| Compound | Symmetry | System | Method | Remark | Result |
|---|---|---|---|---|---|
| the aqueous cleavage of the Si-N bond of Si(NH2)2(OH)-N(SiH3)2 (a cluster model of silicon nitride) by OH⁻ with N(CH3)4⁺ | - | 3 further explicit waters, etchant at 1 mol/L, its parts already together, associative path | LC-ωPBE-D3(BJ)/SMD//B3LYP-D4 | this method missed its lab check; the change with temperature is unreliable; ωB97M-V's Si-N barriers are far below those from measured etch rates | decadic logarithm of the Eyring–Polanyi rate per bond in s⁻¹ at 80 °C with the pre-formed etchant complex at 1 mol dm⁻³ 2.2 |
| Zr-substituted perovskite PbTiO3 (2 Zr on Ti sites per 8 formula units) | - | stress-free crystal modeled by one SQS with P4mm symmetry, pseudocubic lattice constants a ≤ b ≤ c | PBEsol on r²SCAN+rVV10 geometries | not checked against measurements; functionals give different forms of the perovskite cell | average a-axis dynamical effective charge of lead 3.75 e; avg. Pb Born effective charge (BEC, bb component) 3.75 e; mean Pb Born charge Z* parallel to the c axis 3.25 e; average a-axis dynamical effective charge of zirconium 6.08 e; avg. Zr Born effective charge (BEC, bb component) 6.08 e; mean Zr Born charge Z* parallel to the c axis 5.89 e |
| the reaction Al(CH3)3* → Al(CH3)2* + CH3* on Al/Rh-terminated RhAl(110) precovered with 3.0 PF3 per nm² | - | 1.01 nm² cell | r²SCAN+rVV10//rev-vdW-DF2 | this method puts whole depositions too far uphill; a bond is so stretched that an adsorbate may be little more than its pieces; an adsorbed state may be short-lived | reaction energy with each species adsorbed separately -0.41 eV |
| amorphous SiOₓ with x = 1.75 (modelled as Si40O70) | - | one N2 molecule, at one cell's bottleneck, in a ring of 7 Si and 7 O atoms, centred 1.96 Å from the nearest atom of the undisturbed glass, closest contact N to O 2.54 Å | r²SCAN+rVV10 | the glass is a bond-switching model | hop length 9.1 Å; maximum displacement of any glass atom between the initial and final states of the hop 0.0 Å; hopping barrier for that one jump from its shallower minimum, using coarser settings 1.23 eV; activation energy for that single hop out of the deeper well (coarser computational settings) 1.29 eV |
| amorphous In-Ga-Zn-O (In:Ga:Zn = 1:3:6) | - | O atom (bonded to 4 Zn; 2.96 Å from the defect) at an O vacancy holding one H (charge -1; as H on metal; the missing O was bonded to 2 Ga and 2 Zn; nearest metals Zn at 1.8 Å, Zn at 2.2 Å, Ga at 2.7 Å, Ga at 3.1 Å and Ga at 3.4 Å) | HSE06 on r²SCAN geometries | such values missed their lab check; a learned potential made the glass; it may ionize in a larger cell; metals trap two of the electrons, and in HSE06 such forms are almost never as stable as charge +1; the sign means little, as η is near 1 | ¹⁷O quadrupolar coupling constant C_Q 1.27 MHz |
| an α-In2Se3-type monolayer of GaInSSe2 (Se-Ga-S-In-Se from the bottom) | - | the polar form is the one with its fourfold metal below, in a form that is polar, but stacked as AbBaC, on the polar form's lattice | r2SCAN | not checked against measurements | relative energy with respect to the polar structure 9.06 meV per 5-atom cell |
| dimerized Si(100) slab (2×1 reconstruction, one terminal H per dimer atom) | - | band of the antisymmetric B-H stretch of BH2 bonded to B (one mode per cell) at the reacting site after the step Si-H* + B2H6 → Si-B2H5* + H2, supercell cross-section 1.2 nm² | PBEsol | not checked against measurements; the product may have lower forms | absolute IR intensity A per cell (E-field perpendicular to the surface) 38 km/mol |
| Ce(C4H5NO4)(H2O)6⁺ (aq) | - | tricapped trigonal prismatic, doublet, ligand bound by 1 amine N and 2 carboxyl O; ligand, in any protonation state: L-aspartate | B3LYP-D4/C-PCM with no outer waters | - | length of the shortest bond between Ce and a carboxyl O of the ligand 2.419 Å; length of the longest cerium–carboxyl oxygen bond 2.457 Å; Ce–N_amine bond distance 2.637 Å; shortest Ce–O(water) distance 2.612 Å; Ce–H2O bond length (max) 2.675 Å |
| the reaction HCOOH* → CHOH* + O* on Ru(0001) precovered with 1.3 chd per nm² | - | 1.59 nm² cell, chd: 1,3-cyclohexadiene | rev-vdW-DF2 | this method missed its lab check on clean surfaces' barriers; the search may have missed a lower arrangement of the layer; any barrier to entering the layer is left out | apparent activation barrier, referenced to the gas-phase reactant -0.13 eV |
| Ta diffusion along the coincidence interface of Mo(001) with TiN(001) | - | commensurate 8:9 interface supercell, rotated 45°, TiN strained -0.7%/-0.7% | RPBE | the same calculation in r2SCAN missed its lab check; an idealized interface | excess energy of Ta on a substitutional site over the most favorable Ta configuration there 0.00 eV; relative stability of the Ta_Mo–V_Mo pair (energy above the most stable Ta state there) 0.76 eV; relative stability of the Ta interstitial/interstitialcy (energy above the lowest-energy Ta state there) 2.01 eV |
| germanium-doped P6₃mc InN with 1.39% substitution on the indium sublattice (4.5×10²⁰ dopant atoms/cm³) | - | periodic neutral impurities, r2SCAN lattice of the undoped host, spin-orbit coupling neglected | LAK on r²SCAN geometries | not checked against measurements | energy of the lowest VBM-derived level in the doped crystal relative to the undoped VBM -0.281 eV; spectral weight carried by the lowest component of the split valence band maximum 8 %; shift caused by doping in the second lowest of the levels split from the top of the valence band 0.003 eV; spectral weight (SW) of the second lowest of the levels split from the top of the valence band 89 % |
| low-density a-InGaZnO4 model with ρ = 4.75 g·cm⁻³ | - | O atom (of a hydroxyl; neighbours Ga at 2.04 Å (which has 5 O), In at 2.26 Å (5 O), In at 2.42 Å (6 O); H at 0.976 Å; 0.98 Å from the defect) at interstitial H (charge +1; as a hydroxyl; nearest metals Ga at 2.5 Å, In at 2.8 Å, In at 2.9 Å, In at 3.0 Å and In at 3.0 Å), 1 eV line broadening, absolute energy scale set by the measured peak of ZnO | r²SCAN with half a core hole | not checked against measurements; a learned potential made the glass; includes a lasting rearrangement of the glass | peak absorption cross section at the oxygen K edge (1st peak out of 2) 1.40 Mb; O K-edge XAS intensity at the top of peak 2 of 2 (as a cross section) 0.60 Mb |
| Al2Ca | Fd-3m | interstitial O next to a vacancy of Al | RPBE | not checked against measurements | ΔEf relative to the most stable O site (Al-rich limit set by E_f = 0 for a native defect) 1.33 eV; ΔEf relative to the most stable O site (Ca-rich limit set by E_f = 0 for a native defect) 0.35 eV; ΔEf relative to the most stable O site (midpoint chemical potentials) 0.84 eV |
| 2-atom iron nucleus on clean WC(0001) (W-terminated) | - | putative global minimum, unreacted with the surface | r²SCAN+rVV10 | this method missed its lab check | Eb/n relative to isolated adatoms (positive = attractive) 0.04 eV; binding energy of one atom to the rest of the adsorbed cluster, relative to an isolated adatom (positive if bound) 0.08 eV; ΔE per atom relative to bulk metal 0.53 eV; E_bind per atom, free-atom reference (positive = stable) 4.35 eV |
| (101)-oriented alpha-cristobalite SiO2 with a silanol number of 4.9 OH/nm2 (all single silanols) | - | reaction O-SiMe2Cl* + NH3 → O-SiMe2(NH2)* + HCl (co-reactant's ligand exchange; following O-H* + SiMe2Cl2 → O-SiMe2Cl* + HCl; the grafted Si is bonded to one O of the surface), slab area 1.63 nm² per cell | HSE06-D3(BJ)//r²SCAN+rVV10 | - | computed electronic gap of the thin slab model with its surface states prior to the reaction step 7.33 eV; highest occupied level of the slab relative to the vacuum level before the reaction -8.48 eV; vacuum-referenced LUMO level of the slab prior to the reaction -1.14 eV; computed thin-slab band gap including surface states after the reaction and removal of any gaseous product 6.55 eV; top of the slab's occupied states referenced to vacuum after the step once any gaseous product has left -7.60 eV; vacuum-referenced LUMO level of the slab after the step and desorption of any gaseous product -1.05 eV |
| amorphous In-Ga oxide (In:Ga = 2:1) | - | In atom (bonded to 4 O; to 5 O without the defect; 2.53 Å from the defect) at an O vacancy holding one H (charge +1; as H on metal; the missing O was bonded to 4 In; nearest metals In at 2.2 Å, In at 2.2 Å, In at 2.5 Å, In at 2.6 Å and Ga at 3.6 Å) | HSE06 on r²SCAN geometries | such values missed their lab check, which had only other elements; a learned potential made the glass; the sign means little, as η is near 1 | C_Q(¹¹⁵In) 277 MHz |
| amorphous HfO2 with a surface fluorine density of 6.7 nm⁻² | - | surface Hf atom (bonded to 2 O and 5 F; 1.9 Å below the adsorbate-free surface's top heavy atom) beside intact adsorbed HfCl4, coverage 0.84 × 10¹⁴ cm⁻² | PBEsol ΔSCF on r²SCAN+rVV10 geometries | its lab check passed, but had no case like this; one small patch, and a learned potential made the glass; the surface is metastable, as it has a lower form; a bond of the surface opens; less sure for a transition metal in a compound | Hf 4f7/2 binding energy shift relative to the substrate peak 1.50 eV |
| CH3/Al3Ta(110) (Al termination, N(CH3)2 precoverage 3.6 nm⁻²) | - | cell cross-section 1.4 nm^2 | r²SCAN+rVV10//rev-vdW-DF2 | the same calculation in rev-vdW-DF2 missed its lab check on clean surfaces | adsorption energy E_ads (negative = bound) -1.84 eV; shift in adsorption energy vs. the clean surface (positive if weaker) 0.10 eV |
| reaction Ru(acac)2(CO)2* → Ru(acac)2(CO)* + CO* on Al-terminated RuAl(100) precovered with 11.2 H per nm² | - | 1.61 nm² cell, acac: acetylacetonate | RPBE//rev-vdW-DF2 | it binds differently on the clean surface | TS energy shift, covered minus clean surface, gas-referenced -1.44 eV |
| fluorinated alpha-Al2O3(0001), 10.2 F/nm² | - | ligand transfer F* + AlCl(CH3)2 → CH3* + AlFCl(CH3), which hands CH3 to a top Al atom (originally bonded to 2 O and 2 F), 1.37 nm^2 surface supercell | HSE06-D3(BJ)//r²SCAN+rVV10 | not checked against measurements; the starting site has a lower form | energy of the deepest well located, relative to the separated reactants -2.18 eV; reaction energy from the most stable bound state found to the separated products 1.88 eV |
| amorphous In-Ga-Zn-O (In:Ga:Zn = 1:3:2) | - | Zn atom (with a share of the trapped electrons; neighbours O at 1.94 and 1.98 Å; nearest metal Zn at 2.43 Å; 3.74 Å from the defect) at an O vacancy holding one H (charge -1; as H on metal; the missing O was bonded to 2 Ga and 2 Zn; nearest metals Ga at 1.8 Å, Zn at 2.2 Å, Ga at 2.4 Å, Zn at 3.3 Å and Ga at 3.6 Å) | r²SCAN ΔSCF | not checked against measurements; a learned potential made the glass; metals trap two of the electrons, and in HSE06 such forms are almost never as stable as charge +1; without the cell's charged background, about 0.2 eV higher per unit of positive charge | Zn 2p BE shift vs. mean Zn BE of the defect-free film 0.41 eV |
| AB-type thermal TiSi2 ALD with Ti(CH3)Cl3 (A) and SiH2Cl2 (B) on Si-terminated C49-TiSi2(021) (lattice constants a < c < b) | - | doses: 10 Pa for 2 s then 100 Pa for 10 s, with 5 s purges | a mean-field microkinetic model on RPBE//rev-vdW-DF2 (worse than guessing on published processes) | this model missed its lab check; the model has no sink for the precursor's carbon, so any that stays limits growth; some by-products' volatility is assumed; saturation is unsure, as dense layers rebuild the surface; no growth of TiSi2; that may be false, as this functional puts deposition too far uphill | net Si atom uptake per ALD cycle at 100 °C 0.00 atoms/nm²; net Ti atom uptake per ALD cycle at 100 °C 0.00 atoms/nm²; net Si atom uptake per ALD cycle at 200 °C 0.00 atoms/nm²; net Ti atom uptake per ALD cycle at 200 °C 0.00 atoms/nm²; net Si atom uptake per ALD cycle at 300 °C 0.00 atoms/nm²; net Ti atom uptake per ALD cycle at 300 °C 0.00 atoms/nm² |
| amorphous In-Zn oxide (In:Zn = 1:5) | - | O atom (bonded to 2 In and 1 Zn; 3.63 Å from the defect) at an O vacancy holding one H (charge +1; as H on metal; the missing O was bonded to 1 In and 3 Zn; nearest metals Zn at 2.0 Å, Zn at 2.2 Å, In at 2.6 Å, Zn at 2.7 Å and Zn at 3.2 Å) | r2SCAN | such values missed their lab check; a learned potential made the glass | ¹⁷O quadrupolar coupling constant C_Q 5.75 MHz; electric field gradient asymmetry parameter 0.19 |
| amorphous In-Ga-Zn-O (In:Ga:Zn = 1:1:4) | - | O atom (bonded to 1 In, 1 Ga and 1 Zn; 3.12 Å from the defect) at interstitial H (charge -1; as H on metal; nearest metals Zn at 1.6 Å, Zn at 1.7 Å, Ga at 3.0 Å, Ga at 3.1 Å and Zn at 3.6 Å) | LAK on r²SCAN geometries | such values missed their lab check; a learned potential made the glass; usually not the lowest form at this charge | ¹⁷O quadrupolar coupling constant C_Q 4.76 MHz |